Simulation summary

Crystal & Space group & Case & Functional & Remark & Result \\
\hline
Cd1 Hg1 Se1 Te1 & Pmc21 & (110) slab, 7.7-Å-thick slab & GGA-PBEsol & - & electron affinity 4.29 eV \\
A15-type V3Ge & - & vanadium-site Sn, 1 in every 24 substituted & r²SCAN & - & a-axis lattice constant 4.768 angstrom; average bond length at the dopant site (14 nearest neighbors) 2.860 angstrom; per-atom volume change ΔV/V0 2.025 % \\
K2CuP & Cmcm & neutral Cu-on-P antisite, 32-atom cell & HSE & - & calculated largest Eg near the Fermi energy 0.686 eV; calculated energy separation between the highest filled and lowest empty states 0.348 eV \\
Fe1 Pd4 Pt4 & I4/mmm & (110) slab, 17.4-Å-thick slab & r²SCAN & - & magnetic moment 0.70 μ_B/atom \\
I6 K1 Mn1 Sb1 & P312 & neutral I vacancy defect, 27-atom host supercell, chemical potentials taken from the elemental phases & HSE & doubtful: it includes the strain energy of another functional's geometry & E_form 1.77 eV \\
Pt1 Pu1 & Cmcm & (001) slab, 8.5-Å-thick slab & LDA & - & DOS near EF (about ±0.2 eV) 4.468 states/eV per atom; spin polarization around the Fermi energy 87.83 %; highest spin moment of any atom 4.979 μ_B \\
Cd2 Hg1 Se1 Te2 & Cm & - & r²SCAN & - & calculated largest Eg near the Fermi energy 0.453 eV; calculated energy separation between the highest filled and lowest empty states 0.453 eV \\
orthorhombic perovskite scandium aluminate & - & (100) slab, 7.8-Å-thick slab & r²SCAN+D3(BJ) & - & electron affinity 2.96 eV \\